DFT results

At the ωB97M-V//ωB97X-D3(BJ) level, the loss of Cl⁻ from TaCl₄I on gas-phase electron attachment to leave neutral TaCl₃I (remark: not checked against measurements) shows a 0 K thermochemical limit for the reaction of -0.13 eV. At the HSE06 hybrid DFT level, substitutional Ni on the Ga site (NiGa) in beta-Ga₂O₃ in No. 12 (charge -1, spin 1, on the Ga site with 6 O at a mean 2.00 Å, about Cs symmetry, nucleus: Ga with 4 O at 1.80 to 1.88 Å, 3.35 Å from the atom with the most spin, mean of 2 alike) shows a ⁶⁹Ga quadrupole coupling constant of 19.2 MHz, a ηQ of 0.38, a spin-up minus spin-down electron count in the atom's Voronoi cell of 0.003 electrons, a site-projected net spin of s character (PAW sphere) of 0.001 electrons, a local p-channel spin population (PAW-sphere projection) of 0.001 electrons and a d-orbital spin population in the atom's PAW sphere of 0.001 electrons. According to HSE06-D3(BJ)//r2SCAN+rVV10, an inhibitor layer of butanal (bound by butanal + H* → C4H9O*) on hydroxylated monoclinic ZrO₂(1̄11) facet bearing 4.5 bridging OH groups per square nanometer (1.33 nm² periodic slab model) (remark: r2SCAN+rVV10 missed its lab check on layers' densities and losses) has a reaction energy per newly adsorbed molecule as the surface density rises from 0 to 0.8 molecules/nm² of -1.58 eV, a reaction energy per newly adsorbed molecule as the surface density rises from 0.8 to 1.5 molecules/nm² of -1.63 eV, a reaction energy per newly adsorbed molecule as the surface density rises from 1.5 to 2.3 molecules/nm² of -1.61 eV, a reaction energy per newly adsorbed molecule as the surface density rises from 2.3 to 3 molecules/nm² of -1.47 eV and a reaction energy per newly adsorbed molecule as the surface density rises from 3 to 3.8 molecules/nm² of -0.68 eV. According to transition-state theory on optB88-vdW//r2SCAN+rVV10, the reaction Mo(CO)6 → Mo(CO)5* + CO on TiN(111), with a full layer of O in the places of the next N, and H on one O in three (0.93 nm² cell, gas at 10 Pa) (remark: r2SCAN+rVV10 missed its lab check on sticking probabilities; the saddle may be that of another motion) has a lg(r_net / s⁻¹) per site, competing pathways excluded, T = 150 °C of -8.4, a lg(r_net / s⁻¹) per site, competing pathways excluded, T = 250 °C of -6.8, a lg(r_net / s⁻¹) per site, competing pathways excluded, T = 350 °C of -5.6 and a lg(r_net / s⁻¹) per site, competing pathways excluded, T = 450 °C of -4.8. According to r2SCAN+rVV10//rev-vdW-DF2, SiClI₃ on Si-terminated CoSi₂(111) (remark: the same calculation in rev-vdW-DF2 missed its lab check) has a chemisorption or physisorption energy (negative if bound) of -0.69 eV and an E_f (vs. HCl(g), SiH₄(g), HI(g), H₂(g)) of -3.55 eV. According to RPBE//rev-vdW-DF2, the loss of one F atom from adsorbed CF₃ to the Rh(211) surface, leaving CF₂* and F* has a barrier height from the adsorbed reactant to the transition state of 0.24 eV. At the r2SCAN+rVV10 level, the reaction N-H* + HfCp2Me2 → N-Hf(C5H5)2Me* + CH4 (HfCp2Me2 = bis(cyclopentadienyl)dimethylhafnium) on amorphous Si3N4 with 4.3 NH2 and 4.3 NH per nm² (1.16 nm² cell) (remark: this method missed its lab check on barriers; its edge-sharing tetrahedra may be unusually reactive; one patch of a glass that a learned potential made; the slab has a lower form) shows an activation energy from the adsorbed state of 0.92 eV and a transition-state energy referenced to the reactants at infinite separation of 0.06 eV. At the HSE06 (partly with r2SCAN force constants) + T-matrix and Boltzmann transport level, In on Sn's site in rutile SnO2 in P42/mnm (charge -1, no free-carrier scattering, 1e20 defects/cm³, averaged over directions) (remark: the same calculation in r2SCAN missed its lab check on dopants that give free carriers; the defect's scattering is probably a little low) shows a κL at 200 K of 73.9 W m-1 K-1, a κL at 400 K of 32.1 W m-1 K-1 and a κL at 600 K of 20.4 W m-1 K-1. At the r2SCAN meta-GGA level, the 12 O atoms (those within 4 Å of the defect) at interstitial H (charge -1; as H on metal; nearest metals In at 1.8 Å, In at 2.0 Å, Ga at 2.8 Å, In at 3.0 Å and Ga at 3.7 Å) in amorphous In-Ga oxide (In:Ga = 3:1) (remark: not checked against measurements; a learned potential made the glass; usually not the lowest form at this charge; without the cell's charged background, about 0.2 eV higher per unit of positive charge) shows a mean O 1s binding energy shift in the initial-state approximation, relative to the same atoms without the defect of -0.19 eV. According to B2GP-PLYP-D3(BJ)//ωB97X-D3(BJ), the gas-phase dissociative electron attachment e⁻ + Ga(C5Me5)Me → Ga(C5Me5) + CH3⁻ (remark: not checked against measurements) has a 0 K thermochemical limit for the reaction of 0.37 eV. At the scalar-relativistic r2SCAN level, an isolated pair of neutral Si and Ir atoms (lowest electronic state found, relative to the separate atoms) (remark: not checked against measurements; lacks spin-orbit coupling, which matters here) shows an interaction energy ΔE_int at 1.5 Å of 6.117 eV, an interaction energy ΔE_int at 1.6 Å of 1.399 eV, an interaction energy ΔE_int at 1.8 Å of -3.582 eV and an interaction energy ΔE_int at 2 Å of -5.158 eV. According to r2SCAN + T-matrix and Boltzmann transport, substitutional Mo on the B site (MoB) in cubic BAs (charge state +1, 2 unpaired electrons, free-carrier scattering neglected, defect concentration 1 × 10²⁰ cm⁻³, T = 300 K, RTA) (remark: this method missed its lab check on dopants that give free carriers; leaves out scattering by the defect's spin or reorientation) has an upper cutoff frequency for 50% of the cumulative phonon thermal conductivity of 3.5 THz and a phonon mean free path (MFP) at which cumulative κ reaches 50% of the total of 140 nm. According to r2SCAN+rVV10, an unsupported 2-cation-layer (001) slab cleaved from ferroelectric o-HfO₂ (Pca21) (c is the polar axis, 2 O per 26 Å² exchanged for F on each surface (2 F per O), faces assigned from the as-cleaved polarization) (remark: not checked against measurements; the film left that phase as it relaxed, and what it became depends on the search) has an avg. F bond length (F CN = 2, positive polar face) of 2.10 Å, a mean Bader charge qB of μ_2-F at the surface on the positive side of the polarization of -0.74 e, an avg. O bond length (O CN = 3, positive polar face) of 2.06 Å and a mean Bader charge qB of μ_3-O at the surface on the positive side of the polarization of -1.28 e. According to r2SCAN+rVV10//rev-vdW-DF2, a layer of SiH adsorbed on the silicon-terminated (210) face of TiSi (indexed with b < c < a) (periodic surface cell of 0.97 square nanometres) (remark: not checked against measurements; at best metastable in rev-vdW-DF2) has an average formation energy per adsorbed species at 16.4 per square nanometre, relative to SiH₄ and H₂ in the gas phase of 0.03 eV. According to HSE06 on r2SCAN geometries, an In atom (neighbours O at 2.13, 2.15, 2.16, 2.18, 2.37 and 2.39 Å; nearest metal Zn at 3.19 Å; 4.53 Å from the defect) at interstitial H (charge 0; as H on metal; nearest metals Zn at 1.8 Å, In at 2.0 Å, Zn at 3.1 Å, In at 3.1 Å and Zn at 3.1 Å) in non-crystalline In–Ga–Zn oxide with [In]:[Ga]:[Zn] = 4:2:3 (remark: a learned potential made the glass; the structure isn't a minimum in HSE06; this form is never the stable one in HSE06) has a spin-up minus spin-down s-electron count in the atomic PAW sphere of -0.004 electrons, a l = 1 projected spin population in the atom's PAW augmentation sphere of -0.001 electrons and a d-projected spin population within the atomic PAW sphere of 0.003 electrons. According to PBEsol ΔSCF on r2SCAN+rVV10 geometries, a C atom (in C12H33HfN4; bonded to 3 H and N; C-N 1.48 Å) of reacted Hf(NEtMe)4 (turned into C12H33HfN4 (with H from the slab, on O)) on OH-terminated amorphous SiO₂ (4.1 OH nm⁻²) (adsorbed at a surface density of 0.69 × 10¹⁴ per cm²) (remark: not checked against measurements; one small patch, and a learned potential made the glass; the surface is metastable, as it has a lower form; other products may be lower) has a C 1s BE shift with respect to C attached to 3 H and one N in gas-phase tetrakis(ethylmethylamino)hafnium of -0.16 eV. At the optB88-vdW//rev-vdW-DF2 level, the reaction N2H4* → 2 NH2* on Ir(111) precovered with 1.2 (MeCp) per nm² (periodic surface cell of 1.61 square nanometres) (remark: the same calculation in rev-vdW-DF2 missed its lab check on clean surfaces' barriers) shows a barrier height from the adsorbed reactant to the transition state of 0.30 eV and an ETS − E(separately adsorbed products) of 1.39 eV. According to ωB97M-V//ωB97X-D3(BJ), the loss of H⁻ from SnH₃Cl on gas-phase electron attachment to leave neutral SnH₂Cl (remark: not checked against measurements) has a 0 K thermochemical limit for the reaction of 2.38 eV. According to PW6B95-D3(BJ)//ωB97X-D3(BJ), the gas-phase abstraction Al(CH3CH(CH3)O)(CH3)2 + CH3 → Al(CH3C(CH3)O)(CH3)2 + CH4 has a ΔH_rxn at 298 K of -63.4 kJ mol⁻¹. At the PBE0-D3(BJ)//ωB97X-D3(BJ) level, the gas-phase ion-pair formation e⁻ + TiCp2Me2 → TiCpMe2⁺ + Cp⁻ + e⁻ (remark: not checked against measurements) shows a 0 K thermochemical limit for the reaction of 7.97 eV. At the scalar-relativistic PBE0 level, an isolated pair of neutral Ge and Kr atoms (lowest electronic state found, relative to the separate atoms) (remark: not checked against measurements) shows an interaction energy ΔE_int at 0.6 Å of 1051.4 eV, an interaction energy ΔE_int at 0.7 Å of 584.2 eV, an interaction energy ΔE_int at 0.8 Å of 342.0 eV, an interaction energy ΔE_int at 0.9 Å of 212.8 eV, an interaction energy ΔE_int at 1 Å of 138.6 eV and an interaction energy ΔE_int at 1.1 Å of 92.79 eV. According to transition-state theory on r2SCAN+rVV10, a single In adatom on clean InAs(110) (remark: this method missed its lab check on barriers) has a rate constant k_hop(25 °C) per path, easiest direction of 8.9e+08 s⁻¹, a rate constant k_hop(100 °C) per path, easiest direction of 3.9e+09 s⁻¹, a rate constant k_hop(250 °C) per path, easiest direction of 2.1e+10 s⁻¹ and a rate constant k_hop(400 °C) per path, easiest direction of 5.2e+10 s⁻¹. According to r2SCAN meta-GGA, Mnᵢ migration in Ge (path: the lowest for long-range travel, charge +2) (remark: this method missed its lab check) has a ΔP_min, lowest principal value of the transition-state elastic dipole tensor less the orientational average of the ground-state one (P > 0 for expansion) of 1.6 eV, a second-largest eigenvalue of the migration dipole tensor P_sad − ⟨Pgs⟩, ground state averaged over its orientations, positive sign for dilation of 2.5 eV and a maximum eigenvalue of the elastic dipole difference P_saddle − ⟨Pgs⟩, with ⟨ ⟩ the average over orientations (positive = expansive) of 2.5 eV. At the RPBE//rev-vdW-DF2 level, the reaction Ru(dmpd)2* → Ru(dmpd)* + dmpd* on Ru(10-11) (dmpd: 2,4-dimethylpentadienyl) (remark: the path may rise further; only an estimate, as no saddle converged; the reactant is unbound in this method, so this means little) shows a barrier height from the adsorbed reactant to the transition state of 0.98 eV.